According to DFT (PBEsol), Cd substituting for Cr in Rb2CrH5 (P4/mmm) (1 in 4) (remark: not the ground state) has a ΔE_sub of 0.9 eV.

At the HISS level, the (001) facet of TiNb₅Mo₆ (Immm) (20.3 Å slab) shows a density of states N(E) averaged over approximately EF ± 0.2 eV of 0.735 states/eV per atom.

At the hybrid DFT (HSE06) level, the (112̄0) facet of CoPt₂Ni₃ (P3m1) (5.3 Å slab) shows a theoretical bandgap of 0.0 eV.

According to DFT (PBEsol), Ca₂Sc₃InO₈ (Cm) has a ΔEf of -3.1 eV per atom.

According to DFT (PBEsol), a B(C) center (6-fold site) in Al₈C₃N₄ (R3̄m) (11.1% B-doped) has a density of states N(E) averaged over approximately EF ± 0.4 eV of 0.074 states/eV per atom.

At the DFT (PBEsol) level, the (001) surface of Sc3As2S (Immm) (11.3 Å film) shows an electron work function of 4.2 eV.

At the DFT (PBEsol) level, the (101) facet of SrCuAsF (P4/nmm) (11.0 Å slab) shows a density of states N(E) averaged over approximately EF ± 0.2 eV of 0.402 states/eV per atom.

At the rVV10 level, a 2D sheet of Hf₂SiAsTe₂ (P4̄m2) (N = 2 layers) (remark: doubtful) shows a cleavage energy Ecl of 0.5 J/m2.

At the SevenNet-l3i5+D3(BJ) (machine-learned potential) level, AlZn₂SbO₆ (R3) shows a ΔEf of -1.9 eV per atom.

According to DFT (PBEsol), the (110) surface of Li2CdSb (Fm-3m) (7.1 Å film) has a surface energy γ of 0.5 J/m2.

According to hybrid DFT (HSE06), a Cu(Ni) center (next to 4 Mo and 8 Pt) in MoPt₄Ni₃ (C2/m) (1 out of 12) (remark: doubtful: the cells may be in different spin or electronic states, so their differences needn't come from the stated change) has a density of states N(E) averaged over approximately EF ± 0.4 eV of 0.356 states/eV per atom, a DOS spin polarization near EF of 1.64 % and a total magnetic moment per cell of 17.03 μ_B.

According to TASK, MgCd₂ZnO₄ (Cmmm) has a theoretical bandgap of 1.4 eV.

According to DFT (LDA), the (010) facet of CuClI (P1̄) (11.7 Å slab) (remark: doubtful: it includes the strain energy of another functional's geometry) has a surface energy γ of 0.5 J/m2.

According to DFT (r2SCAN), the (110) facet of La₄As₂TeS (Imma) (6.1 Å slab) has an average nearest-neighbor distance ⟨dNN⟩ of 2.983 angstrom, a slab thickness between the outermost nuclei of 3.961 angstrom and a minimum nearest-neighbour distance of 2.844 angstrom.

According to hybrid DFT (HSE06), the (100) facet of barite (BaSO₄) (13.3 Å slab) has a theoretical min. direct gap of 5.748 eV.

According to r2SCAN+SOC, a Lu(Sc) center in ScRhAu₂ (P4/mmm) (1 out of 8) has a density of states N(E) averaged over approximately EF ± 0.4 eV of 0.168 states/eV per atom.

According to DFT (PBEsol), K2NaNbO4 (I-4) has an elastic stiffness constant C33 of 28.73 GPa, an elastic stiffness constant C44 of 19.66 GPa, a Poisson's ratio (Hill) of 0.359, a longitudinal sound speed in the polycrystalline material of 4.007 km s⁻¹, a polycrystalline shear wave velocity of 1.880 km s⁻¹ and a ΘD (elastic) of 236.4 K.

According to HISS, the (010) facet of Fe₄Co₃PtNi₂ (Amm2) (7.2 Å slab) has a theoretical bandgap of 0.0 eV.

According to DFT (PBEsol), CaAgGe₂ (Pnma) has a ΘD (elastic) of 259.4 K.

At the PET-MAD-S 1.6 (machine-learned potential) level, Fr₂NiH₃F (Fmm2) shows an arithmetic mean of the Voigt and Reuss shear moduli of 3.62 GPa, an E_VRH of 10.02 GPa, a highest Γ-point phonon frequency of the simulation cell of 2013 cm^-1, a mixing energy relative to Fr₂NiH₄ and Fr₂NiF₄ in the I4/mmm structure of -24.83 meV/atom, a Poisson's ratio (Hill) of 0.385 and a longitudinal sound speed in the polycrystalline material of 1.976 km s⁻¹.

At the rVV10 level, Zr₂VS₄Te₂ (Cm) shows a ΔEf of -1.1 eV per atom.

According to vdW-DF2, Ni₆Pd₂Sn₃Sb (Pmm2) has a mean atomic volume of 18 A^3/atom.

According to HISS, a V(Ti)[0] center (6-fold site) in Ti₅Ga₃ (C2/c) (32 atoms per supercell) has a density of states N(E) averaged over approximately EF ± 0.4 eV of 0.362 states/eV per atom, a DOS spin polarization near EF of 9.18 %, a total magnetic moment per cell of 18.36 μ_B and a largest local magnetic moment (spin contribution) of 0.972 μ_B.

At the vdW-DF level, the (112̄0) facet of LaYNi₄Sn₂ (P6̄m2) (10.9 Å slab) shows a density of states N(E) averaged over approximately EF ± 0.2 eV of 0.834 states/eV per atom.

According to PBEsol+SOC, La6IrRhO14 (C2/m) (remark: doubtful) has a net magnetic moment μ of 0.0 Bohr magnetons per atom.

According to HLE17, a V(O)[0] center (site 2 of 5) in H₄MnPO₅F (P1̄) (24 atoms per supercell) has a total magnetic moment per cell of 10 μ_B and a largest local magnetic moment (spin contribution) of 4.671 μ_B.

At the vdW-DF2 level, a 2D sheet of Sn₂PtSe₆ (P3̄1m) (1 monolayer) (remark: doubtful: it includes the strain energy of another functional's geometry) shows a ΔEf of -0.1 eV per atom.

At the DFT (PBEsol) level, Cu₈In₆Sn₆BiSb₃ (Pm) shows a ΔEf of 0.0 eV per atom.

At the DFT (r2SCAN) level, a neutral In vacancy (site 1 of 2) in In2Ga3Al3Sb8 (P1) (32-atom cell) shows a theoretical largest energy gap near the Fermi level of 0.262 eV and a theoretical HOMO-LUMO gap of 0.000 eV.

At the hybrid DFT (HSE06) level, the (010) facet of K₃LaF₆ (C2/m) (10.0 Å slab) shows an ionization potential (IP) of 8.8 eV.

According to DFT (PBEsol), a neutral Si vacancy in Cu2FeSiSe4 (Fmm2) (32-atom cell, from the pure elements) has a formation energy E_f of 1.7 eV.

According to PBEsol+DMFT, V₂Pt₂S₃Se₅ (Cm) has a maximum long-time d-shell magnetic moment in the paramagnetic phase of 1.122 μ_B and a largest instantaneous d-electron local moment of 1.979 μ_B.